DFT results

r²SCAN run on YScO3 (Pnma, no. 62) finished: bulk modulus = 178 GPa
r²SCAN run on Ta3Re2GeSi2 (Cmcm) finished: bulk modulus = 234 GPa
r2SCAN+rVV10 run on KAuBr2 (P2_1/c, no. 14) finished: bulk modulus = 15 GPa
PBE run on Ce2Co3Al (R-3m, no. 166) finished: bulk modulus = 116 GPa
r²SCAN run on VReNi3Si (R3m, no. 160) finished: bulk modulus = 271 GPa
PBE run on HfNbMo (P4_122, no. 91) finished: bulk modulus = 170 GPa
r2SCAN+rVV10 run on KNaPdC2 (P-3m1, no. 164) finished: bulk modulus = 44 GPa
r²SCAN run on NaRuGe4 (I4/mcm) finished: bulk modulus = 49 GPa
PBE run on Lu3Pt4 (R-3, no. 148) finished: bulk modulus = 123 GPa
r2SCAN+rVV10 run on CdV2O6 (Cmce, no. 64) finished: bulk modulus = 42 GPa
PBE run on Nb5Ga4 (P6_3/mcm, no. 193) finished: bulk modulus = 160 GPa
r2SCAN+rVV10 run on K3AgAu2Bi2 (C2/m, no. 12) finished: bulk modulus = 24 GPa
r2SCAN+rVV10 run on K2MgSn (P6_3/mmc, no. 194) finished: bulk modulus = 17 GPa
PBE run on SmCo2Ge2 (I4/mmm, no. 139) finished: bulk modulus = 125 GPa
PBE run on NaO (P-62m) finished: bulk modulus = 48 GPa
r²SCAN run on EuB2O4 (Aea2, no. 41) finished: bulk modulus = 77 GPa
r2SCAN+rVV10 run on CaEuSi2P4 (I-4, no. 82) finished: bulk modulus = 63 GPa
r²SCAN run on NaW2O6 (Fm-3m, no. 225) finished: bulk modulus = 246 GPa
r2SCAN+rVV10 run on KZnBi2 (I4/mmm, no. 139) finished: bulk modulus = 26 GPa
r2SCAN+U run on TbAcFe2O6 (Pmc2_1, no. 26) finished: bulk modulus = 179 GPa
PBE run on Heusler DyPd2Sn finished: bulk modulus = 109 GPa
PBE run on Gd2RhPd3Sn2 (R3m, no. 160) finished: bulk modulus = 112 GPa
r²SCAN run on GdCo2P2 (I4/mmm) finished: bulk modulus = 150 GPa
PBE run on Hf2Au (I4/mmm, no. 139) finished: bulk modulus = 133 GPa
r2SCAN+rVV10 run on RbNa2Au3Bi2 (R-3m, no. 166) finished: bulk modulus = 27 GPa
r2SCAN+rVV10 run on NaMg4Sb3 (R-3m, no. 166), nonmagnetic calculation finished: bulk modulus = 34 GPa
r²SCAN run on Hf6SnBAs (P-6, no. 174) finished: bulk modulus = 143 GPa
r²SCAN run on La2GdAu3In3 (Amm2, no. 38) finished: bulk modulus = 81 GPa
r²SCAN run on MgZrS2 (R-3m, no. 166), nonmagnetic calculation finished: bulk modulus = 106 GPa
r²SCAN run on HfAs2 (Pnma, no. 62) finished: bulk modulus = 122 GPa
r²SCAN run on BaCeO3 (Pnma, no. 62) finished: bulk modulus = 109 GPa
r2SCAN+U run on Lu2CoIrO6 (P21/c) finished: bulk modulus = 180 GPa